{"compound": "orthorhombic Au3Bi2PbPt2Sc5Sn2", "space_group": "Imm2", "method": "phonons at Γ and the response to a field (r2SCAN)", "static dielectric constant ε_s (AMSET input)": 24.1, "effective polar-mode energy E_po [meV]": 21}
{"compound": "hexagonal GeKSb", "space_group": "P6_3mc", "system": "temperature: 300, bands: hse06, carriers: electrons, doping: 19", "method": "phonons at Γ and the response to a field (r2SCAN+rVV10)", "static dielectric constant ε_s (AMSET input)": 12.0, "effective polar-mode energy E_po [meV]": 17}
{"compound": "monoclinic Au3LuO6", "space_group": "C2/m", "system": "temperature: 900, bands: hse06, carriers: electrons, doping: 19", "method": "phonons at Γ and the response to a field (r2SCAN)", "static dielectric constant ε_s (AMSET input)": 14.2, "effective polar-mode energy E_po [meV]": 22}
{"compound": "cubic As4Sn3", "space_group": "P-43m", "system": "temperature: 900, bands: hse06, carriers: electrons, doping: 19", "method": "phonons at Γ and the response to a field (r2SCAN)", "static dielectric constant ε_s (AMSET input)": 17.0, "effective polar-mode energy E_po [meV]": 24}
{"compound": "tetragonal CdPSb", "space_group": "P4_12_12", "system": "temperature: 600, bands: hse06, carriers: electrons, doping: 19", "method": "phonons at Γ and the response to a field (r2SCAN)", "static dielectric constant ε_s (AMSET input)": 13.3, "effective polar-mode energy E_po [meV]": 17}
{"compound": "ZrI2", "space_group": "Pmn21", "system": "temperature: 900, bands: hse06, carriers: holes, doping: 19", "method": "phonons at Γ and the response to a field (r2SCAN)", "static dielectric constant ε_s (AMSET input)": 13.4, "effective polar-mode energy E_po [meV]": 20}
{"compound": "rhombohedral La6O12Te", "space_group": "R-3", "system": "temperature: 900, bands: hse06, carriers: electrons, doping: 19", "method": "phonons at Γ and the response to a field (r2SCAN)", "static dielectric constant ε_s (AMSET input)": 17.3, "effective polar-mode energy E_po [meV]": 60}
{"compound": "rhombohedral GaO6Rh3", "space_group": "R3", "system": "temperature: 900, bands: hse06, carriers: electrons, doping: 19", "method": "phonons at Γ and the response to a field (r2SCAN)", "static dielectric constant ε_s (AMSET input)": 13.8, "effective polar-mode energy E_po [meV]": 57}
{"compound": "tetragonal AgCuO2", "space_group": "I4_1/a", "system": "temperature: 600, bands: hse06, carriers: holes, doping: 19", "method": "phonons at Γ and the response to a field (r2SCAN)", "static dielectric constant ε_s (AMSET input)": 25.7, "effective polar-mode energy E_po [meV]": 22}
{"compound": "rhombohedral BaLi4Se3", "space_group": "R-3m", "system": "temperature: 300, bands: hse06, carriers: holes, doping: 19", "method": "phonons at Γ and the response to a field (r2SCAN+rVV10)", "static dielectric constant ε_s (AMSET input)": 9.0, "effective polar-mode energy E_po [meV]": 33}
{"compound": "rhombohedral In7NaS14Tl6", "space_group": "R-3", "system": "temperature: 600, bands: hse06, carriers: electrons, doping: 19", "method": "phonons at Γ and the response to a field (r2SCAN)", "static dielectric constant ε_s (AMSET input)": 32.2, "effective polar-mode energy E_po [meV]": 26}
{"compound": "tetragonal AuBa2P", "space_group": "I4_1/amd", "method": "phonons at Γ and the response to a field (r2SCAN+rVV10)", "static dielectric constant ε_s (AMSET input)": 19.3, "effective polar-mode energy E_po [meV]": 23}
{"compound": "rhombohedral InScSe2", "space_group": "R-3m", "system": "temperature: 600, bands: hse06, carriers: electrons, doping: 19", "method": "phonons at Γ and the response to a field (r2SCAN+rVV10)", "static dielectric constant ε_s (AMSET input)": 40.7, "effective polar-mode energy E_po [meV]": 19}
{"compound": "monoclinic AsAuTe", "space_group": "C2/c", "system": "temperature: 600, carriers: holes, doping: 19", "method": "phonons at Γ and the response to a field (r2SCAN+rVV10)", "static dielectric constant ε_s (AMSET input)": 32.5, "effective polar-mode energy E_po [meV]": 15}
{"compound": "Ag2CdGeS4", "space_group": "Pmn21", "system": "temperature: 900, bands: hse06, carriers: holes, doping: 19", "method": "phonons at Γ and the response to a field (r2SCAN)", "static dielectric constant ε_s (AMSET input)": 9.2, "effective polar-mode energy E_po [meV]": 28}
{"compound": "monoclinic ordered NaIn0.5Ga0.5Ge2", "space_group": "Cc", "system": "temperature: 600, bands: hse06, carriers: holes, doping: 19", "method": "phonons at Γ and the response to a field (r2SCAN)", "static dielectric constant ε_s (AMSET input)": 24.6, "effective polar-mode energy E_po [meV]": 12}
{"compound": "rhombohedral ordered CdTe0.8S0.2", "space_group": "R3m", "method": "phonons at Γ and the response to a field (r2SCAN+rVV10)", "static dielectric constant ε_s (AMSET input)": 10.7, "effective polar-mode energy E_po [meV]": 23}
{"compound": "orthorhombic AsGeTe", "space_group": "Pnna", "system": "temperature: 900, bands: hse06, carriers: electrons, doping: 19", "method": "phonons at Γ and the response to a field (r2SCAN)", "static dielectric constant ε_s (AMSET input)": 10.6, "effective polar-mode energy E_po [meV]": 12}
{"compound": "monoclinic Si2Te3", "space_group": "C2/m", "system": "temperature: 900, bands: hse06, carriers: electrons, doping: 19", "method": "phonons at Γ and the response to a field (r2SCAN)", "static dielectric constant ε_s (AMSET input)": 7.4, "effective polar-mode energy E_po [meV]": 29}
{"compound": "monoclinic Mg2Ni3O8", "space_group": "C2/m", "method": "phonons at Γ and the response to a field (r2SCAN+U)", "static dielectric constant ε_s (AMSET input)": 11.6, "effective polar-mode energy E_po [meV]": 63}
{"compound": "half-Heusler PtSnZr", "system": "temperature: 900, bands: hse06, carriers: holes, doping: 19", "method": "phonons at Γ and the response to a field (r2SCAN)", "static dielectric constant ε_s (AMSET input)": 19.7, "effective polar-mode energy E_po [meV]": 25}
{"compound": "stannite-type CuGaSe4Zn2", "method": "phonons at Γ and the response to a field (r2SCAN)", "static dielectric constant ε_s (AMSET input)": 10.4, "effective polar-mode energy E_po [meV]": 30}
{"compound": "orthorhombic Cu2O3Si", "space_group": "Cmc2_1", "method": "phonons at Γ and the response to a field (r2SCAN)", "static dielectric constant ε_s (AMSET input)": 7.7, "effective polar-mode energy E_po [meV]": 50}
{"compound": "rhombohedral SnTe", "system": "temperature: 300, bands: hse06, carriers: holes, doping: 19", "method": "phonons at Γ and the response to a field (r2SCAN)", "static dielectric constant ε_s (AMSET input)": 176.3, "effective polar-mode energy E_po [meV]": 15}
{"compound": "NaIn5Te8", "space_group": "I-4m2", "system": "temperature: 600, bands: hse06, carriers: holes, doping: 19", "method": "phonons at Γ and the response to a field (r2SCAN+rVV10)", "static dielectric constant ε_s (AMSET input)": 11.8, "effective polar-mode energy E_po [meV]": 14}
{"compound": "AgScTe2", "space_group": "C2/m", "method": "phonons at Γ and the response to a field (r2SCAN)", "static dielectric constant ε_s (AMSET input)": 18.0, "effective polar-mode energy E_po [meV]": 25}
{"compound": "triclinic Ag3CuSi2Te6", "space_group": "P-1", "method": "phonons at Γ and the response to a field (r2SCAN+rVV10)", "static dielectric constant ε_s (AMSET input)": 11.4, "effective polar-mode energy E_po [meV]": 15}
{"compound": "OsMo2Te4", "space_group": "P-1", "system": "temperature: 600, bands: hse06, carriers: electrons, doping: 19", "method": "phonons at Γ and the response to a field (r2SCAN+rVV10)", "static dielectric constant ε_s (AMSET input)": 18.6, "effective polar-mode energy E_po [meV]": 21}
{"compound": "Ag3NbSe4", "space_group": "P-43m", "system": "temperature: 900, bands: hse06, carriers: electrons, doping: 19", "method": "phonons at Γ and the response to a field (r2SCAN+rVV10)", "static dielectric constant ε_s (AMSET input)": 5.9, "effective polar-mode energy E_po [meV]": 23}
{"compound": "orthorhombic BiCa2O6V", "space_group": "Cmc2_1", "method": "phonons at Γ and the response to a field (r2SCAN)", "static dielectric constant ε_s (AMSET input)": 12.4, "effective polar-mode energy E_po [meV]": 51}
{"compound": "Sn2As3P", "space_group": "Imm2", "system": "temperature: 900, bands: hse06, carriers: holes, doping: 19", "method": "phonons at Γ and the response to a field (r2SCAN+rVV10)", "static dielectric constant ε_s (AMSET input)": 16.4, "effective polar-mode energy E_po [meV]": 23}
{"compound": "MgTe9", "space_group": "C2", "system": "temperature: 600, bands: hse06, carriers: holes, doping: 19", "method": "phonons at Γ and the response to a field (r2SCAN+rVV10)", "static dielectric constant ε_s (AMSET input)": 36.0, "effective polar-mode energy E_po [meV]": 12}